DFT results

* α-quartz O2Si, nitrogen-on-oxygen substitution paired with the copper interstitial, charge -1, spin 1/2, about C1 symmetry, nucleus: O with 2 Si at 1.60 to 1.71 Å, 2.74 Å from the atom with the most spin: HSE06 (remark: this charge is never the stable one) isotropic ¹⁷O hyperfine coupling a -96.8 MHz, axial ¹⁷O hyperfine coupling b (A∥ = a + 2b) -21.8 MHz, quadrupole coupling eQVzz/h of ¹⁷O -4.60 MHz, field-gradient asymmetry η 0.48, net spin on the atom (in its Voronoi cell) 0.137 electrons, net s spin on the atom (in its PAW sphere) 0.011 electrons
* HfZrO4 (Pc), La on Zr's site, polar orthorhombic phase, Hf and Zr in alternate (001) planes, charge +1, spin 1, about C1 symmetry, nucleus: O with 2 Zr at 2.15 to 2.22 Å, 1 Hf at 2.23 Å and 1 O at 2.31 Å, with the most spin: PBEsol on HSE06 geometries (remark: a lower, rearranged state exists; the defect's images may have set the spin's place) isotropic ¹⁷O hyperfine coupling a -15.3 MHz, axial ¹⁷O hyperfine coupling b (A∥ = a + 2b) -35.6 MHz, quadrupole coupling eQVzz/h of ¹⁷O -6.47 MHz, net spin on the atom (in its Voronoi cell) 0.464 electrons